Task: estimate the HSE06 hybrid DFT result for a Si dangling bond (three C back-bonds) near the nitrided SiO₂/4H-SiC(0001) and (000-1) interfaces (0.7 Å into the 4H-SiC from interface 1, the Si face, (0001), of 4H-SiC against nitrided SiO2, total charge 0, reaction: Si• + H2S → Si-SH + H) (remark: one path at one site in one model; the bonds that change differ from those named; not checked against measurements).
Answer: E_IS relative to neutral DB + H₂S(g) 0.93 eV and E_TS relative to neutral DB + H₂S(g) 1.17 eV

Task: estimate the rev-vdW-DF2 with HSE06 band edges result for a rhodium-for-magnesium substitution in Zn₇MgSe₈ [F4̄3m] (ordered compound, μ_i set to the pure elements) (remark: not checked against measurements).
Answer: defect formation enthalpy with the Fermi energy at midgap 3.78 eV and lowest-formation-energy charge state at midgap 0.00 e

Q: What does r²SCAN+rVV10 give for an O atom (in OH; bonded to H, and to 2 La of the surface; accepting an H bond from O) of reacted H2O2 (split into 2 × OH (on La)) on bare hexagonal La2O3(0001) (coverage 0.83 per nm²) (remark: other products may be lower)?
A: The bonded O–H distance is 0.96 Å, the length of the shortest bond from oxygen to surface lanthanum is 2.64 Å, the max. O-La bond length (adsorbate-substrate) is 2.66 Å, the H-to-acceptor distance in the hydrogen bond received from oxygen is 1.67 Å and the perpendicular height above the outermost heavy atom of the adsorbate-free substrate is 1.4 Å.

Task: estimate the r2SCAN meta-GGA result for Re on In's site in InAlP2 [P-4m2] (remark: the spin is unsure).
Answer: m_loc(Re), q = -1, PAW-sphere projection 0.45 Bohr magnetons

Task: estimate the PBEsol on HSE06 geometries result for Pt on Al's site in wurtzite AlN [P63mc] (charge +2, spin 1/2, about Cs symmetry, nucleus: Pt with 4 N at 1.97 to 2.03 Å, part of the defect and with the most spin).
Answer: local spin population from Voronoi analysis 0.379 electrons

Q: What does DFT-LDA give for a bilayer of GaSe-type GaInSe2 (Se-Ga-In-Se from the bottom) on ZrSe2 in AbC AccA stacking (sites labeled bottom to top, uppercase for anions and lowercase for cations, strained to the same lattice parameter) (remark: not checked against measurements)?
A: The interlayer spacing d (between the facing atomic planes) is 2.945 Å, the electrostatic potential jump from the vacuum below to the vacuum above is -191.2 mV, the interlayer shear mode frequency in the rigid-layer approximation is 15.6 cm-1 and the layer-breathing phonon frequency with the layers treated as rigid is 31.3 cm-1.

Q: What does r2SCAN meta-GGA give for N diffusion along the coincidence interface of Ru(0001) with N-terminated WC-type TaN(0001) (16:13 coincidence cell, rotation angle 13.9°, TaN strained by 2.2% and 2.2%) (remark: this method missed its lab check; an idealized interface)?
A: The excess energy of N on a substitutional site over the most favorable N configuration there is 0.00 eV.

Q: What does r²SCAN+rVV10 give for the reaction O-H* + ZnEt2 → O-ZnEt* + C2H6 (first ligand exchange) on hydroxylated monoclinic ZrO2(-111), with 2.3 terminal OH, 2.3 bridging OH and 2.3 H2O per nm² (1.33 nm² cell) (remark: other bonds change too)?
A: The Bader net atomic charge on the reacting H atom, transition state is 0.47 e, the Bader net atomic charge on the reacting Zn atom, transition state is 1.08 e and the Bader net atomic charge on the reacting C atom, transition state is -0.40 e.

Task: estimate the HSE06 on r²SCAN geometries result for an O atom (bonded to 3 In and 1 Zn; 3.58 Å from the defect) at an O vacancy (charge 0; the missing O was bonded to 3 In and 1 Ga; nearest metals In at 1.5 Å, Ga at 1.8 Å, In at 2.3 Å, In at 2.4 Å and Zn at 3.0 Å) in amorphous InGaZnO_x (In/Ga/Zn molar ratio 3/1/2) (remark: such values missed their lab check; a learned potential made the glass; it may ionize in a larger cell).
Answer: electric quadrupole coupling constant C_Q of the O-17 nucleus -3.68 MHz

Q: What does transition-state theory with Eckart tunneling on PBE0-D3(BJ)//ωB97X-D3(BJ) give for the gas-phase oxidative addition PtCl2(CO)2 + HF → PtHCl2F(CO)2 (remark: the same calculation in ωB97M-V missed its lab check on rates; a far lower saddle may exist; may be far slower at low pressure)?
A: The log10 k at 100 °C (high-pressure limit, k in cm³ molecule⁻¹ s⁻¹) is -53.9, the log10 k at 200 °C (high-pressure limit, k in cm³ molecule⁻¹ s⁻¹) is -45.3, the log10 k at 300 °C (high-pressure limit, k in cm³ molecule⁻¹ s⁻¹) is -39.5 and the log10 k at 400 °C (high-pressure limit, k in cm³ molecule⁻¹ s⁻¹) is -35.5.

Task: estimate the r²SCAN+rVV10 result for polar orthorhombic HfO₂ (space group 29) with cation-site Y at 12.5% and compensating O vacancies on 3.12% of the O sublattice (in-plane lattice fixed to the polar phase's (001) plane at +2% biaxial strain, most stable orientation of this phase, one Hf₂₈Y₄O₆₂ special quasirandom structure).
Answer: average effective coordination number of Y 6.7, mean bond length at Y sites 2.300 Å, average effective coordination number of Hf 6.4, mean bond length at Hf sites 2.130 Å, average effective coordination number of O 3.3 and mean bond length at O sites 2.143 Å

Task: estimate the DD-RSH-CAM result for chromium at an interstitial site in rhombohedral YOF [R3̄m] (remark: a lower state may be missing; this method missed its lab check on levels).
Answer: zero-phonon transition energy for electron capture by the q = +3 defect 5.17 eV, d_FC (electron capture, initial charge state +3) 2.87 eV, PL band maximum ħω_max for radiative capture of a CBM electron in charge state +3 2.29 eV and PL FWHM (300 K, electron capture, initial charge +3) 1.04 eV

Q: What does r²SCAN ΔSCF give for a Ga atom (with a share of the trapped electrons; neighbours O at 1.88, 1.89 and 1.93 Å; nearest metal Ga at 2.45 Å; 5.11 Å from the defect) at interstitial H (charge -1; as a hydroxyl; nearest metals Ga at 2.3 Å, Ga at 2.5 Å, Ga at 2.7 Å, Ga at 2.8 Å and Ga at 3.0 Å) in Ga₂O₃ (amorphous) (remark: not checked against measurements; a learned potential made the glass; metals trap two of the electrons; includes a lasting rearrangement of the glass; without the cell's charged background, about 0.2 eV higher per unit of positive charge)?
A: The Ga 2p XPS binding energy shift vs. the mean over Ga atoms in the defect-free film is -0.55 eV.

Q: What does DD-PBE0 on HSE06 geometries give for Ba on Hf's site in monoclinic HfO2 [P21/c] (charge -1, spin 1/2, about C1 symmetry, nucleus: Ba with 8 O at 2.38 to 3.27 Å, part of the defect, 4.43 Å from the atom with the most spin) (remark: this charge is never the stable one; the isotropic part lacks core polarization)?
A: The isotropic ¹³⁷Ba hyperfine coupling a is 88.0 MHz and the anisotropic ¹³⁷Ba hyperfine parameter b (A∥ = a + 2b) is 28.3 MHz.

Q: What does PW6B95-D3(BJ)//ωB97X-D3(BJ) give for the reactant complex of the gas-phase protolysis Rh(C2H4)2Cp + HBr → Rh(C2H4)2Br + CpH (singlet) (remark: not checked against measurements)?
A: The H − H(separated reactants) at 298 K is -28.8 kJ mol⁻¹.

Task: estimate the r2SCAN meta-GGA result for an O atom (bonded to 2 Ga and 1 Zn; 2.15 Å from the defect) at interstitial H (charge +1; as a hydroxyl; nearest metals Ga at 2.4 Å, In at 2.6 Å, Ga at 2.7 Å, Zn at 2.9 Å and Ga at 3.2 Å) in amorphous InGaZnO_x (In/Ga/Zn molar ratio 1/3/2) (remark: not checked against measurements; a learned potential made the glass; without the cell's charged background, about 0.2 eV higher per unit of positive charge; with the core hole its sign may differ).
Answer: initial-state oxygen 1s core-electron binding energy minus its mean value in the film without defects 0.20 eV and O 1s binding energy shift without final-state effects, relative to the same atom in the absence of the defect 0.25 eV